First-principles data

## AuO6Sb3 in P2/m, #10
TM results
volume: 15 Å³/atom

## FeMnPdPt in I-4m2, #119
PET-OMat-S (machine-learned potential) results
volume: 14 Å³/atom

## indium monoselenide in I4/mmm, #139
r²SCAN results
density of states within about 0.2 eV of the Fermi level: 0.058 states/eV per atom

## Mo3TaW2 in I4/mmm, #139
PET-MAD-S 1.6 (machine-learned potential) results
lowest optical phonon at the zone centre (negative if imaginary): 84.18 cm⁻¹

## B2C2LiNa in P-6m2, #187, +3% uniaxial deformation along [0001], cell otherwise fixed
CHGNet 0.3.0 (machine-learned potential) results
energy relative to the unstrained cell: 2.821 meV/atom
uniaxial stress, positive in tension: 3.810 GPa

## BeS3SeZn3 in P3m1, #156
GGA-PBEsol results
formation energy: -0.8 eV/atom

## Al4LaMg in F-43m, #216
MACE-MPA-0 (machine-learned potential) results
volume: 21 Å³/atom

## magnesium orthogermanate in Imma, #74
GGA-PBEsol results
formation energy: -2.4 eV/atom